DFT results

Calculations on the point defect Se_Br^{0} (site 1 of 2) in Tl2SeBr6 (I4/m) (36-atom supercell) with TASK yield a net spin magnetisation per cell of 1 Bohr magnetons and a maximum atom-resolved spin moment of 0.353 Bohr magnetons.
With SCAN+rVV10, we obtain for the point defect Va_Al^{0} in LaAlTa2O8 (Cm) (48-atom supercell) a net spin magnetisation per cell of 1 Bohr magnetons and a maximum atom-resolved spin moment of 0.679 Bohr magnetons.
With r²SCAN, we obtain for the point defect In_Ga (site 2 of 2) in MnGa2S2Se2 (P1) (1/10 substitution) a net spin magnetisation per cell of 25 Bohr magnetons and a maximum atom-resolved spin moment of 4.376 Bohr magnetons.
With PBEsol, we obtain for the point defect Cd_Li in FrLiWO4 (I-4) (1/4 substitution) a net spin magnetisation per cell of 1 Bohr magnetons and a maximum atom-resolved spin moment of 0.249 Bohr magnetons.
With rev-vdW-DF2, we obtain for K substituting for Sr in SrHfO3 (Pnma) (1 in 8) (remark: doubtful) a net spin magnetisation per cell of 0.001 Bohr magnetons and a maximum atom-resolved spin moment of 0.000 Bohr magnetons.
Calculations on the point defect Cu_i^{0} in NbCl2BrI (Immm) (30-atom supercell) with BEEF-vdW yield a net spin magnetisation per cell of 0.998 Bohr magnetons and a maximum atom-resolved spin moment of 0.238 Bohr magnetons.
Calculations on Bi substituting for Pt (site 4 of 4) in VPt4S3Se7 (Cm) (12.5% Bi) with HSE06+D3(BJ) (remark: doubtful: the cells may differ in a second way, such as a distortion that only some of them made, so their differences needn't come from the stated change) yield a net spin magnetisation per cell of 2.955 Bohr magnetons and a maximum atom-resolved spin moment of 1.791 Bohr magnetons.
With PBEsol, we obtain for the point defect Pt_Rh in MnRh2S4 (I41/amd) (1/8 substitution) (remark: doubtful) a net spin magnetisation per cell of 0.003 Bohr magnetons and a maximum atom-resolved spin moment of 3.534 Bohr magnetons.
Calculations on a neutral Ar interstitial in Ba3FeO4 (R-3c) (32-atom cell) with r2SCAN+rVV10 yield a net spin magnetisation per cell of 16 Bohr magnetons and a maximum atom-resolved spin moment of 3.225 Bohr magnetons.
With PBEsol, we obtain for the point defect Va_Al^{0} in antiperovskite Sm3AlC (40-atom supercell) (remark: doubtful) a net spin magnetisation per cell of 135.4 Bohr magnetons.
Calculations on the point defect Ir_Mg in ilmenite-type MgTiO3 (1/8 substitution) with LDA+U yield a net spin magnetisation per cell of 1 Bohr magnetons and a maximum atom-resolved spin moment of 0.231 Bohr magnetons.
Calculations on V substituting for Mo in Hf2MoO6 (P-1) (1 in 4) with r²SCAN yield a net spin magnetisation per cell of 7 Bohr magnetons and a maximum atom-resolved spin moment of 1.654 Bohr magnetons.
With r2SCAN+rVV10, we obtain for Fe substituting for Ga (site 2 of 2) in Sc3Ga2Al3N8 (P3m1) (1 in 6) a net spin magnetisation per cell of 5 Bohr magnetons and a maximum atom-resolved spin moment of 3.778 Bohr magnetons.
With rVV10, we obtain for the point defect Ag_Sn (site 1 of 2) in SnS2 (R-3m) (1/12 substitution) (remark: doubtful: the moment doesn't fit the electron count, so bands are partly filled on this k-mesh) a net spin magnetisation per cell of 0.778 Bohr magnetons and a maximum atom-resolved spin moment of 0.135 Bohr magnetons.
Calculations on the point defect Li_Si (site 4 of 8) in 24R-SiC (3.12% Li doping) with r²SCAN yield a net spin magnetisation per cell of 2.987 Bohr magnetons and a maximum atom-resolved spin moment of 0.432 Bohr magnetons.
With PBEsol, we obtain for a vanadium substitutional on Cd in CdGeP2 chalcopyrite (10% V doping) a net spin magnetisation per cell of 3 Bohr magnetons and a maximum atom-resolved spin moment of 1.976 Bohr magnetons.
With PBEsol+U, we obtain for the point defect Cu_Si in thortveitite-type Sc2Si2O7 (16.7% Cu doping) a net spin magnetisation per cell of 3 Bohr magnetons and a maximum atom-resolved spin moment of 0.996 Bohr magnetons.
With PBEsol, we obtain for a neutral F interstitial in Mg5MnS6 (C2/m) (36-atom cell) a net spin magnetisation per cell of 14 Bohr magnetons and a maximum atom-resolved spin moment of 4.286 Bohr magnetons.
With PBEsol, we obtain for the point defect Li_Pb (site 2 of 3) in Pb3TiO5 (P21) (1/12 substitution) a net spin magnetisation per cell of 0.999 Bohr magnetons.
With r²SCAN, we obtain for a neutral P vacancy (site 7 of 8) in GaAlP2 (P3m1) (48-atom cell) a net spin magnetisation per cell of 1 Bohr magnetons and a maximum atom-resolved spin moment of 0.110 Bohr magnetons.
With r²SCAN, we obtain for a neutral H interstitial in Sr3PbTe4 (Pmmm) (32-atom cell) a net spin magnetisation per cell of 1 Bohr magnetons and a maximum atom-resolved spin moment of 0.348 Bohr magnetons.
Calculations on the point defect Va_Cs^{0} (4-fold site) in Cs4ZnAs2 (R-3m) (28-atom supercell) with r2SCAN+D4 (remark: doubtful) yield a net spin magnetisation per cell of 0.250 Bohr magnetons and a maximum atom-resolved spin moment of 0.016 Bohr magnetons.
With PBEsol, we obtain for S substituting for F in SrCuF4 (I4/mcm) (1 in 16) a net spin magnetisation per cell of 3 Bohr magnetons and a maximum atom-resolved spin moment of 0.756 Bohr magnetons.
With PBEsol+D3(BJ), we obtain for the point defect As_Se in Cd4SSeTe2 (I-42m) (1/4 substitution) (remark: doubtful: the moment doesn't fit the electron count, so bands are partly filled on this k-mesh) a net spin magnetisation per cell of 0.838 Bohr magnetons and a maximum atom-resolved spin moment of 0.148 Bohr magnetons.